Simulation summary

* Pb2AlDyMg [P3m1]: DFT-PBEsol lowest optical phonon at the zone centre (negative if imaginary) 56.32 cm⁻¹
* HgRu2V [Fm-3m], pressure: 10 GPa: PET-MAD-S 1.6 (machine-learned potential) lowest optical phonon at the zone centre (negative if imaginary) 121.8 cm⁻¹
* Pt2NbSe3Te3 [P3m1]: rVV10 lowest optical phonon at the zone centre (negative if imaginary) 22.64 cm⁻¹
* Sc2S2Te [P-3m1]: DFT-PBEsol lowest optical phonon at the zone centre (negative if imaginary) 84.50 cm⁻¹
* Al4AsO3 [I4/mmm]: DFT-PBEsol lowest optical phonon at the zone centre (negative if imaginary) -347.2 cm⁻¹
* Sn2CdPbSe4 [C2/m], +3% (010) biaxial strain: DFT-HSE06 lowest optical phonon at the zone centre (negative if imaginary) -35.49 cm⁻¹
* Mo5V3 [Im-3m]: DFT-PBEsol lowest optical phonon at the zone centre (negative if imaginary) 188.1 cm⁻¹, electron-phonon coupling constant λ 0.264, electrons' mean free path at 300 K 15.11 nm
* KBrF6 [R-3]: r2SCAN+D4 lowest optical phonon at the zone centre (negative if imaginary) 79.67 cm⁻¹, mean electronic relative permittivity 2.456, long-wavelength refractive index (mean over directions) 1.567, birefringence (extraordinary less ordinary index) 0.034